Calculated properties

La-doped zinc-blende Al0.67Sc0.33N (8.33% of cations replaced), stress-free, one quasi-random Al28Sc16La4N48 cell by r²SCAN+rVV10 → average Bader charge per Al atom 2.48 e, average Bader charge per Sc atom 1.86 e, average Bader charge per La atom 1.77 e, average Bader charge per N atom -2.21 e
pristine Rh(111), F atom (bonded to 3 Rh of the surface; one of 2 alike) of reacted ClF3 (split into Cl (on Rh) and 3 × F (on Rh)), coverage 1.01 per nm² by RPBE ΔSCF on r²SCAN+rVV10 geometries (remark: its lab check passed, but had no case like this; other products may be lower) → binding energy Eb of the fluorine 1s level with respect to the Fermi energy after calibration to one experimental line 682.67 eV
a-TiO2 with a surface OH coverage of 4.1 per nm², MoO2Cl2 adsorbed on a full inhibitor layer of trimethoxy(propyl)silane (bound by Si(nPr)(OMe)3 + H* → SiC5H13O2* + CH4O; 2.0 per nm²), less one molecule per cell,, 1.46 nm² cell by HSE06-D3(BJ)//r²SCAN+rVV10 (remark: not checked against measurements; one patch of a glass that a learned potential made) → adsorption energy for molecular (undissociated) adsorption, negative if favorable -1.47 eV
β-Si3N4, germanium incorporated on the silicon sublattice (GeSi), net spin 0 μB at charge 0 and 1 μB at charge -1 by HISS (remark: one charge is never the lowest (negative U); the carrier changes its orbital on the way; from an extrapolated curve; such barriers missed their lab check, and real ones can be far lower) → classical electron capture barrier at charge 0 from the configuration coordinate diagram 0.29 eV, activation barrier for capture of an electron at charge 0, Marcus model 0.30 eV
La-substituted wurtzite Al0.67Sc0.33N (16.7% cation-site substitution), (0001) film at +1% biaxial strain, one quasi-random Al24Sc16La8N48 cell, lowest unconstrained path found for polarization reversal in 48 formula units by r²SCAN+rVV10 → VTS per cation 26.60 Å3, axial ratio c/a of the saddle-point configuration 1.495, calculated electronic band gap (at the transition state) 2.58 eV
pristine W(110), ordered monolayer of the carboxylic acid C9H18O2 (R-COOH → RCOO* + ½ H2, R = octyl), 4.04 molecules per nm², 2 per cell by r²SCAN+rVV10 on rev-vdW-DF2 geometries (remark: not checked against measurements) → work function of the unfunctionalized surface 5.01 eV
amorphous In-Ga-Zn oxide (In:Ga:Zn = 2:1:3), In atom (bonded to 6 O; 2.82 Å from the defect) at interstitial H (charge +1; as a hydroxyl; nearest metals Ga at 2.4 Å, In at 2.6 Å, In at 2.7 Å, In at 2.8 Å and In at 3.1 Å) by r2SCAN meta-GGA (remark: not checked against measurements; a learned potential made the glass; without the cell's charged background, about 0.2 eV higher per unit of positive charge; with the core hole its sign may differ) → initial-state ΔBE(In 1s) vs. the In mean in the defect-free film 0.78 eV, change in the atom's initial-state In 1s binding energy on introducing the defect 0.17 eV
surface-chlorinated monoclinic HfO2(-111) (Cl coverage: 9.2 atoms/nm²), reaction Hf* + 4 Cl* + en(g) → Hf vacancy + HfCl4(en)(g) (en = ethylenediamine) at a top Hf atom (originally bonded to 4 O and 3 Cl), 1.31 nm² cell by rev-vdW-DF2//r²SCAN+rVV10 (remark: not checked against measurements; includes the strain of a crowded layer; may include a rearrangement of the surface) → ΔE_rxn per atom removed (overall reaction) -1.11 eV
Si(100)-(2×1) with H-Si-Si-H surface dimers (one H per dimer atom), trimethoxy(propyl)silane adsorbed, 1.18 nm² cell, gas at 10 Pa by transition-state theory on rev-vdW-DF2//r²SCAN+rVV10 (remark: not checked against measurements) → log10 θeq of the intact molecule at 250 °C, neglecting reactions -9.8
cubic ZnSe (space group F-43m), (111) coherent twin boundary, a rotation twin, under 2% tensile biaxial strain in the plane, repeated every 36 Å by TASK on r²SCAN geometries (remark: not checked against measurements) → calculated band gap of the perfect crystal 2.691 eV
wurtzite ZnO (space group P63mc), Mo on Zn's site, charge +4, no free-carrier scattering, 1e20 defects/cm³, averaged over directions by PBEsol (partly with r²SCAN force constants) + T-matrix and Boltzmann transport (remark: the same calculation in r2SCAN missed its lab check on dopants that give free carriers; the defect's scattering is probably a little low; the change in the bonds probably reaches beyond the atoms calculated; rough, as a distortion around the defect is nearly unstable) → phonon thermal conductivity at 300 K with mean free paths limited to 20 nm by boundary scattering 6.39 W/m-K, phonon thermal conductivity at 300 K with mean free paths limited to 100 nm by boundary scattering 9.19 W/m-K, phonon thermal conductivity at 300 K with mean free paths limited to 1000 nm by boundary scattering 12.5 W/m-K
gaseous RuCpMe, name: (cyclopentadienyl)(methyl)ruthenium by ωB97M-V//ωB97X-D3(BJ) (remark: a ground state's spin is unsure) → Ru 4d contribution to the orbital occupied by the extra electron at the optimized anion geometry 66 %, C 2p contribution to the orbital occupied by the extra electron at the optimized anion geometry 28 %, excess-electron orbital weight outside the occupied free-atom shells (relaxed anion) 4 %, root-mean-square radius of the excess electron's orbital at the optimized anion geometry 1.8 Å
cubic Mo3Si (space group Pm-3n), oxygen displaced off-center from the silicon lattice site by r2SCAN meta-GGA → relaxation volume in a 216-site supercell 0.9 Å3, shortest defect–Mo distance 2.02 Å, Δr(O), displacement of the defect atom from the site centre 1.00 Å, Bader net charge of the oxygen atom forming the defect -1.13 e
GaN, yttrium incorporated on the gallium sublattice (YGa), in its lowest form at each charge by DD-r²SCAN (remark: not checked against measurements) → relaxation volume of the defect with charge 0 11.3 Å3, rate of change of formation energy with (001) in-plane biaxial tensile strain at charge 0 -268 meV/%, formation energy change per unit tensile strain under [100] uniaxial stress, defect charge 0 -90 meV/%
alpha-Al2O3 (space group R-3c), interstitial N by HSE06 hybrid DFT (remark: a lower state may be missing; the host's gap may be too narrow; this method missed its lab check) → charge-state transition level (0/3+) referenced to the VBM 2.41 eV, charge-state transition level (0/3+) under the CBM 5.70 eV, charge-state transition level (−/0) referenced to the VBM 3.84 eV, charge-state transition level (−/0) under the CBM 4.27 eV
gas-phase reaction Mg(iPr)2 → MgH(iPr) + propene by transition-state theory on CCSD(T)//PBE0-D3(BJ) (remark: not checked against measurements) → decadic logarithm of k∞ in s⁻¹ at a temperature of 200 °C -1.9, decadic logarithm of k∞ in s⁻¹ at a temperature of 300 °C 0.7, decadic logarithm of k∞ in s⁻¹ at a temperature of 400 °C 2.6
the reaction SiH4* + Cl* → SiH3* + HCl* on Cu(111) by harmonic transition-state theory on optB88-vdW//rev-vdW-DF2 (remark: the same calculation in rev-vdW-DF2 missed its lab check on barriers) → common logarithm of the rate constant of the forward reaction in s⁻¹ per site, at 200 °C and unit coverages 4.0, common logarithm of the rate constant of the forward reaction in s⁻¹ per site, at 300 °C and unit coverages 5.6, common logarithm of the rate constant of the forward reaction in s⁻¹ per site, at 400 °C and unit coverages 6.7, log10 of the reverse rate constant in s⁻¹ at 300 °C, per site at unit coverages 8.8
4H-SiC (space group P6₃mc) in which Ga replaces 2.78% of the Si atoms (1.3×10²¹ cm⁻³), periodic array of neutral dopants, site beside 4 C (hexagonal), at the undoped r2SCAN lattice, site symmetry 3m by r2SCAN meta-GGA (remark: not checked against measurements; another form is close in energy, and other methods may prefer it) → mean NN distance dNN of Ga 1.997 Å, d_min(Ga–NN) 1.985 Å, d_max(Ga–NN) 2.001 Å, distance of Ga from the ideal lattice position 0.02 Å, mean nearest-neighbour distance at the substitution site in the pristine host 1.888 Å, direction-averaged linear strain of the lattice at zero stress 0.189 %
bare Mo(110) surface, inhibitor layer of 2,2,6,6-tetramethyl-3,5-heptanedione (enol) (bound by Hthd → C11H19O2* + ½ H2), 1.54 nm² cell by RPBE//r²SCAN+rVV10 (remark: r2SCAN+rVV10 missed its lab check on layers' densities and losses) → ΔE_rxn per added molecule, 0 → 0.7 nm⁻² -0.70 eV, ΔE_rxn per added molecule, 0.7 → 1.3 nm⁻² -0.38 eV, ΔE_rxn per added molecule, 1.3 → 2 nm⁻² 2.07 eV
W(CO)6/hydroxylated bixbyite Y2O3(111), bridging OH density 3.1 nm⁻², coverage 0.52 per nm², intact by r²SCAN+rVV10 → shortest O(adsorbate)-Y(surface) bond length 2.37 Å, shortest C(adsorbate)-O(surface) bond length 1.36 Å, smallest H-acceptor separation among surface-donated O-H···O hydrogen bonds 2.03 Å, largest-magnitude change in W-C bond length on adsorption (signed) 0.204 Å, largest-magnitude change in C-O bond length on adsorption (signed) 0.119 Å
bixbyite In2O3, aluminum–carbon defect pair (AlIn–CO), charge +2, on the In site with 6 O at 2.13 to 2.23 Å, atom: Al with 3 O at 1.77 to 1.78 Å, 1 C at 1.91 Å and 2 In at 2.85 to 2.87 Å, part of the defect by PBEsol ΔSCF on r²SCAN geometries (remark: such values missed their lab check, which had only other elements; less sure, as charge may have moved towards the hole) → Al 2p XPS chemical shift vs. Al on the In site (q = 0) 0.09 eV
Al2O3/GaN(0001) interface, Al atom (bonded to 6 O at 1.86 to 1.99 Å; 1.7 Å into the amorphous Al2O3 from the interface at the Ga face (0001) of GaN) in a stack by PBEsol ΔSCF on HSE06 geometries (remark: atoms' shifts narrowly missed their lab check; one small model of the interface; the glass has partly ordered; the frozen core made Al's shifts 12% off in test molecules) → EB − ⟨EB⟩ for Al 2p (average taken inside the amorphous Al2O3) -0.56 eV, Al 2p XPS shift (initial-state part, referenced to the average peak position inside the amorphous Al2O3 film) -0.38 eV, core-hole screening contribution to the Al 2p shift with respect to the average line in the interior of the amorphous Al2O3 -0.18 eV
amorphous WO3 with 4.1 × 10¹⁴ OH/cm² (model of W native oxide), reaction O-H* + MoCp2H2 → O-MoH(C5H5)2* + H2 (MoCp2H2 = bis(cyclopentadienyl)dihydridomolybdenum), 1.46 nm² cell, gas at 10 Pa by transition-state theory on rev-vdW-DF2//r²SCAN+rVV10 (remark: this method missed its lab check on sticking probabilities; an upper limit; from a constrained structure, not a true saddle; its electronic state is in doubt; one patch of a glass that a learned potential made; with estimated vibrations) → log10 of the site-normalized net reaction rate in s⁻¹ at 150 °C, with competing channels neglected -16.7, log10 of the site-normalized net reaction rate in s⁻¹ at 250 °C, with competing channels neglected -13.7, log10 of the site-normalized net reaction rate in s⁻¹ at 350 °C, with competing channels neglected -11.7, log10 of the site-normalized net reaction rate in s⁻¹ at 450 °C, with competing channels neglected -10.2
AlH2(EtCp) adsorbed on Al/Co-terminated CoAl(110) by optB88-vdW//rev-vdW-DF2 (remark: the same calculation in rev-vdW-DF2 missed its lab check on binding energies; some starts fell apart, so it may be short-lived) → harmonic free energy of adsorption at 10 Pa and 200 °C -2.13 eV, harmonic free energy of adsorption at 10 Pa and 300 °C -1.80 eV, harmonic free energy of adsorption at 10 Pa and 400 °C -1.48 eV
gaseous InMe(OtBu), name: (tert-butoxo)(methyl)indium by ωB97M-V//ωB97X-D3(BJ) → In 5s contribution to the orbital occupied by the extra electron at the optimized anion geometry 33 %, In 5p contribution to the orbital occupied by the extra electron at the optimized anion geometry 26 %, C 2p contribution to the orbital occupied by the extra electron at the optimized anion geometry 21 %, O 2p contribution to the orbital occupied by the extra electron at the optimized anion geometry 8 %, excess-electron orbital weight outside the occupied free-atom shells (relaxed anion) 6 %, root-mean-square radius of the excess electron's orbital at the optimized anion geometry 2.2 Å
He–Ti pair (neutral atoms, isolated), lowest electronic state found, spin-unrestricted by scalar-relativistic r²SCAN → spin-squared expectation value ⟨S²⟩ at 0.05 Å 12, spin-squared expectation value ⟨S²⟩ at 0.07 Å 12, spin-squared expectation value ⟨S²⟩ at 0.1 Å 12, spin-squared expectation value ⟨S²⟩ at 0.125 Å 6.00, spin-squared expectation value ⟨S²⟩ at 0.15 Å 6.00, spin-squared expectation value ⟨S²⟩ at 0.2 Å 6.00
bare Ru(0001) surface, diethyl disulfide adsorbed, 1.01 nm² cell, gas at 10 Pa by transition-state theory on r²SCAN+rVV10 → log10 θeq of the intact molecule at 250 °C, neglecting reactions -4.3
cubic Nb (space group Im-3m), freestanding [110]-oriented nanowire, 1.34 nm in diameter,, 36 atoms per repeat by RPBE on rescaled r²SCAN geometries (remark: not checked against measurements) → energy ΔE above the bulk crystalline phase (T = 0 K) 0.740 eV atom⁻¹, excess energy normalized by the nominal surface area at 0 K 2.14 J m⁻²
the gas-phase dissociative ionization e⁻ + Hf(iPr)Cl3 → HfCl3⁺ + iPr + 2 e⁻ by PBE0-D3(BJ)//ωB97X-D3(BJ) (remark: not checked against measurements) → 0 K thermochemical threshold energy 10.68 eV
antipolar orthorhombic (Pbca) Hf0.5Zr0.5O2 with Ca on 6.25% of the cation sites and compensating vacancies on 3.12% of the O sites, stress-free, one quasi-random Hf15Zr15Ca2O62 cell by HSE06 on r²SCAN+rVV10 geometries (remark: not checked against measurements) → calculated electronic band gap (counting any defect levels) 5.30 eV
amorphous InGaZnO4, O atom (bonded to 1 In, 2 Ga and 1 Zn; 3.01 Å from the defect) at interstitial H (charge +1; as a hydroxyl; nearest metals Ga at 2.4 Å, Ga at 2.7 Å, Zn at 2.7 Å, Ga at 2.8 Å and Ga at 3.2 Å) by r2SCAN meta-GGA (remark: not checked against measurements; a learned potential made the glass; includes a lasting rearrangement of the glass; without the cell's charged background, about 0.2 eV higher per unit of positive charge; with the core hole its sign may differ) → initial-state ΔBE(O 1s) vs. the O mean in the defect-free film 0.61 eV, change in the atom's initial-state O 1s binding energy on introducing the defect 0.01 eV
Co substituting for Al at the Σ3 (112)[1-10] symmetric tilt grain boundary in CsCl-type NiAl, 2.49 solute atoms per nm² by r²SCAN + Landauer transport (remark: this method missed its lab check on pure metals' clean boundaries; the functionals differ widely on the added resistance; what a magnetic solute adds depends strongly on the functional; may not be converged) → RA of the spin-up channel alone 0.649 fΩ m², spin-down specific resistance 0.914 fΩ m²